Formula; Case; Theory; Remark; O-O bond length [Å]; Highest harmonic wavenumber of the defect's atoms, with the host held [cm-1]; Mean Bader charge of that O [e]
interstitial O in amorphous In-Ga-Zn oxide (In:Ga:Zn = 5:1:3); charge 0, as a peroxide ion, with O bonded to In at 2.17 Å, In at 2.21 Å, and O bonded to Zn at 2.00 Å, Zn at 2.07 Å, Zn at 2.19 Å; r²SCAN; a learned potential made the glass; 1.473; 910; -0.70
self-trapped holes (a peroxide at charge +2) in amorphous InGaZnO4 (cooled at 3 K/ps); charge +2, as a peroxide ion, with O bonded to In at 2.13 Å, In at 2.19 Å, and O bonded to In at 2.07 Å, In at 2.12 Å; r²SCAN; "a learned potential made the glass; the holes would rather be in the valence band"; 1.515; 859; -0.70
O_i defect in amorphous In-Ga-Zn oxide, cation ratio In:Ga:Zn = 5:1:6; charge 0, as a peroxide ion, with O bonded to In at 2.20 Å, In at 2.28 Å, In at 2.55 Å, and O bonded to In at 2.23 Å, In at 2.28 Å, Zn at 2.40 Å; r²SCAN; a learned potential made the glass; 1.500; 846; -0.73
interstitial O₂ molecule in amorphous In-Ga-Zn oxide (In:Ga:Zn = 1:1:2); charge -2, as a peroxide ion, with O bonded to Zn at 1.96 Å, In at 2.40 Å, and O bonded to Zn at 1.90 Å, Zn at 2.04 Å; r²SCAN; a learned potential made the glass; 1.495; 853; -0.70
an interstitial O2 molecule in amorphous In-Ga-Zn oxide (In:Ga:Zn = 1:2:1); charge 0, as a triplet O2 molecule, with O bonded to no metal, and O bonded to Zn at 2.46 Å; r²SCAN; a learned potential made the glass; 1.210; 1545; -0.06
molecular O₂ at an interstitial site in a-In-Zn-O (In:Zn atomic ratio 2:1); charge -1, as a superoxide ion, with O bonded to Zn at 2.04 Å, Zn at 2.04 Å, and O bonded to Zn at 2.28 Å; r²SCAN; "a learned potential made the glass; in a larger cell the conduction band may take its electrons"; 1.319; 1194; -0.40
interstitial O₂ molecule in amorphous In-Ga-Zn oxide (In:Ga:Zn = 1:3:2); charge -2, as a peroxide ion, with O bonded to Ga at 2.01 Å, In at 2.25 Å, and O bonded to In at 2.14 Å, Zn at 2.31 Å, In at 2.59 Å; r²SCAN; a learned potential made the glass; 1.479; 872; -0.72
interstitial O₂ molecule in amorphous In-Ga-Zn oxide (In:Ga:Zn = 2:1:2); charge 0, as a triplet O2 molecule, with O bonded to Zn at 2.35 Å, and O bonded to In at 2.56 Å; r²SCAN; a learned potential made the glass; 1.221; 1446; -0.11
self-trapped holes (a peroxide at charge +2) in amorphous Ga-Zn oxide (Ga:Zn = 1:1); charge +2, as a peroxide ion, with O bonded to Zn at 2.04 Å, Zn at 2.06 Å, Zn at 2.11 Å, and O bonded to Zn at 1.96 Å, Zn at 2.06 Å; r²SCAN; "a learned potential made the glass; the holes would rather be in the valence band"; 1.496; 838; -0.70
O_i defect in amorphous In-Ga-Zn oxide, cation ratio In:Ga:Zn = 3:1:1; charge 0, as a peroxide ion, with O bonded to In at 2.19 Å, In at 2.25 Å, and O bonded to Zn at 2.05 Å, In at 2.23 Å; r²SCAN; a learned potential made the glass; 1.491; 872; -0.72
molecular O₂ at an interstitial site in a-In-Zn-O (In:Zn atomic ratio 1:3); charge -1, as a superoxide ion, with O bonded to In at 2.23 Å, and O bonded to Zn at 2.02 Å, Zn at 2.25 Å; r²SCAN; a learned potential made the glass; 1.339; 1100; -0.43
O_i defect in amorphous In-Ga-Zn oxide, cation ratio In:Ga:Zn = 1:3:6; charge 0, as a peroxide ion, with O bonded to Zn at 1.97 Å, In at 2.19 Å, and O bonded to Ga at 1.86 Å, Zn at 2.13 Å, Zn at 2.23 Å; r²SCAN; a learned potential made the glass; 1.495; 837; -0.71